Computed values

| Crystal | Space group | Case | Theory | Remark | Result | observed |
|---|---|---|---|---|---|---|
| SnGeC14 | P-4m2 | +1% (001) biaxial strain | HSE06 | - | calculated bandgap energy 2.68 eV | - |
| LiZn | P4/mmm | - | MS2 | - | density of electronic states g(E) within roughly 0.2 eV on either side of the Fermi level 0.297 states/eV per atom; ⟨vF⟩ 10.92 10⁵ m/s | - |
| Sc2InAl2N5 | R-3m | +1% strain applied along the [0001] axis | PBEsol | - | cell length a 3.084 Å; unit-cell edge length c 37.93 Å; ρ 5.242 g cm⁻³; average distance from each atom to its closest neighbor 2.162 Å; shortest Sc–X distance (X in the first shell) 2.194 Å; longest Sc bond length in the first coordination shell 2.219 Å | - |
| Cs2SnBrClI4 | I4mm | +3% (001) biaxial strain | r2SCAN | - | E(ε) − E(0) 3.165 meV atom⁻¹; average of the two in-plane principal stresses (tension taken as positive) 0.383 GPa | - |
| CrW3C2N2 | Fmm2 | - | SevenNet-0 (machine-learned potential) | - | G_VRH 78.22 GPa; Hill Young's modulus EH 216.7 GPa; Poisson's ratio from the Hill-averaged bulk and shear moduli 0.385; aggregate compressional wave velocity VP 5.572 km s⁻¹; transverse wave speed cT in a polycrystalline solid 2.409 km s⁻¹; elastic-constant Debye temperature TD 374.9 K | - |
| SnHgTeSe | - | 2D form, uniaxially strained in-plane by +0.75%, normal to a shortest lattice vector | LDA | doubtful | work function φ 4.98 eV | - |
| WMo2CoB3 | Cmcm | - | PBE | - | magnetization M 0.00 μ_B/atom | - |
| InGa2B3N6 | P3m1 | - | PET-MAD-S 1.6 (machine-learned potential) | - | ΔHf -0.35 eV/atom | - |
| Mg2CdZnS4 | P4/mmm | - | PBEsol | without LO-TO splitting | highest-frequency Γ mode without LO–TO splitting 296 cm^-1 | - |
| ZrTaNbN3 | Imm2 | - | PBE | - | density of electronic states g(E) within roughly 0.2 eV on either side of the Fermi level 0.381 states/eV per atom | - |
| Ta3WHfC5 | Imm2 | - | PBEsol | - | ρ 14.55 g cm⁻³; average distance from each atom to its closest neighbor 2.209 Å; cell length a 3.142 Å; b 4.451 Å; unit-cell edge length c 15.75 Å; avg. NN distance at the Hf site (6 neighbors) 2.250 Å | - |
| GaB2As3 | P3m1 | - | PBEsol | - | ΔHf 0.07 eV/atom | - |
| Mn3NiN | P4/mmm | -1% uniaxial strain along [110] | PBEsol | - | density of electronic states g(E) within roughly 0.2 eV on either side of the Fermi level 0.943 states/eV per atom; degree of spin polarisation around EF 47.40 %; largest single-site spin moment (m_max) 2.721 μB; E(ε) − E(0) 1.188 meV atom⁻¹ | - |
| SiC | P6_3/mmc | - | rev-vdW-DF2 | - | cell length a 3.101 Å; unit-cell edge length c 6.988 Å; ρ 2.288 g cm⁻³; average distance from each atom to its closest neighbor 1.791 Å | SiC (4H, P63mc): density 3.2 g/cm³ |
| WO3 | P4/nmm | under +4.5% shear between [001] and [110] | PBE | doubtful | conduction-band effective mass 0.25 m₀ | unstrained WO3 (P21/c): electron mass 0.9 m_e (298 K, approximate value) |
| La3Al3N2O6 | Cm | - | PBEsol | - | hole effective mass mh* harmonically averaged over directions 3.692 m₀ | - |
| PdNiSn2 | Pmn2_1 | - | PBEsol | - | cell length a 3.860 Å; b 6.033 Å; unit-cell edge length c 6.080 Å; ρ 9.442 g cm⁻³; average distance from each atom to its closest neighbor 2.587 Å | - |
| CoCl2 | - | sheet, +3.6% biaxial strain in its plane | LDA (VWN)+U | - | largest single-site spin moment (m_max) 2.658 μB | - |
| HgCdTe2 | R3m | - | PBE+D3(BJ) | doubtful | density of electronic states g(E) within roughly 0.2 eV on either side of the Fermi level 0.054 states/eV per atom | - |
| TiSiO4 | F-43m | - | PBE | - | cell volume per atom 20.9 Å3/atom | - |
| CaCo2Si4O12 | C2 | - | optB88-vdW | - | magnetization M 0.42 μ_B/atom | - |
| La2CoSnO6 | Fm-3m | at 5 gigapascals | LDA | - | magnetization M 0.00 μ_B/atom | - |
| Ge2CO6 | C2 | +0.8% (001) biaxial strain | PBEsol | - | longest C bond length in the first coordination shell 1.398 Å; out-of-plane strain normal to (001) -0.635 % | - |
| VW2NbS8 | Pmm2 | +2% strain applied along the [100] axis | PBE+D3(BJ) | - | density of electronic states g(E) within roughly 0.4 eV on either side of the Fermi level 0.301 states/eV per atom; degree of spin polarisation around EF -16.32 %; largest single-site spin moment (m_max) 0.839 μB; E(ε) − E(0) 3.906 meV atom⁻¹; uniaxial stress (tension positive) 3.672 GPa | - |